{"formula": "ScRhZnSn", "sg": "F-43m, no. 216", "xc": "r2SCAN", "net magnetic moment μ [Bohr magnetons per atom]": 0.00}
{"formula": "MgHg2ZnS4", "sg": "I-4, no. 82", "xc": "r2SCAN", "net magnetic moment μ [Bohr magnetons per atom]": 0.00}
{"formula": "Sm2Au2Cd", "sg": "P4/mbm, no. 127", "xc": "r2SCAN", "remark": "4f moments left out", "net magnetic moment μ [Bohr magnetons per atom]": 0.00}
{"formula": "BiTeBr", "sg": "P3m1, no. 156", "xc": "r²SCAN+D4", "net magnetic moment μ [Bohr magnetons per atom]": 0.00}
{"formula": "HgB2S4", "sg": "P-1, no. 2", "xc": "r²SCAN+rVV10", "net magnetic moment μ [Bohr magnetons per atom]": 0.00}
{"formula": "Sr4IrPt3", "sg": "P63/mmc", "xc": "r²SCAN+rVV10", "net magnetic moment μ [Bohr magnetons per atom]": 0.00}
{"formula": "Rb2AgP", "sg": "Cmcm, no. 63", "xc": "r²SCAN+rVV10", "net magnetic moment μ [Bohr magnetons per atom]": 0.00}
{"formula": "Cu2HfTe3", "sg": "C2/m", "xc": "r2SCAN", "net magnetic moment μ [Bohr magnetons per atom]": 0.00}
{"formula": "Tl4AgTe2I", "sg": "I4/mcm", "xc": "r²SCAN+rVV10", "net magnetic moment μ [Bohr magnetons per atom]": 0.00}
{"formula": "Mg2IrH3", "sg": "Cmc21", "xc": "r²SCAN+rVV10", "net magnetic moment μ [Bohr magnetons per atom]": 0.00}
{"formula": "Pd5AgSe", "sg": "P4/mmm, no. 123", "xc": "r2SCAN", "net magnetic moment μ [Bohr magnetons per atom]": 0.00}
{"formula": "Ag2Os3O9", "sg": "Im-3", "xc": "r2SCAN", "net magnetic moment μ [Bohr magnetons per atom]": 0.07}
{"formula": "Li2ScRhSi2", "sg": "P-1, no. 2", "xc": "r2SCAN", "net magnetic moment μ [Bohr magnetons per atom]": 0.00}
{"formula": "SrCa3N2Br2", "sg": "Pm, no. 6", "xc": "r2SCAN", "net magnetic moment μ [Bohr magnetons per atom]": 0.00}
{"formula": "TlAu3Se2", "sg": "P-3m1, no. 164", "xc": "r²SCAN+rVV10", "net magnetic moment μ [Bohr magnetons per atom]": 0.00}
{"formula": "Dy2Ga2As", "sg": "P63/mmc", "xc": "r2SCAN", "remark": "4f moments left out", "net magnetic moment μ [Bohr magnetons per atom]": 0.00}
{"formula": "Li2V3Os3", "sg": "R32, no. 155", "xc": "r2SCAN", "net magnetic moment μ [Bohr magnetons per atom]": 0.00}
{"formula": "Li2NiAsH", "sg": "R3m, no. 160", "xc": "r2SCAN", "net magnetic moment μ [Bohr magnetons per atom]": 0.00}
{"formula": "CsNb(PO4)2", "sg": "C2/m, no. 12", "xc": "r2SCAN", "net magnetic moment μ [Bohr magnetons per atom]": 0.00}
{"formula": "CrPTe3", "sg": "C2/m", "xc": "r²SCAN+rVV10", "net magnetic moment μ [Bohr magnetons per atom]": 0.57}
{"formula": "Na2Pd4CdIn", "sg": "P4/mmm, no. 123", "xc": "r2SCAN", "net magnetic moment μ [Bohr magnetons per atom]": 0.00}
{"formula": "Cd4AlPS4", "sg": "I-4, no. 82", "xc": "r2SCAN", "net magnetic moment μ [Bohr magnetons per atom]": 0.00}
{"formula": "MgPdAg", "sg": "P63/mmc, no. 194", "xc": "r2SCAN", "net magnetic moment μ [Bohr magnetons per atom]": 0.00}
{"formula": "CsRh2PbBi", "sg": "I4mm, no. 107", "xc": "r2SCAN", "net magnetic moment μ [Bohr magnetons per atom]": 0.00}